1. indium zinc bromide InZnBr<sub>3</sub> (P1), Hg incorporated on the Zn sublattice (HgZn) (site 1 of 2), substitution level 1/6: PBEsol lattice parameter a 6.486 Å, cell parameter along the b axis 6.648 Å, unit-cell parameter c 8.492 Å, mean distance between the dopant and its 4 nearest neighbours 2.642 Å, relative change in volume per atom 1.549 %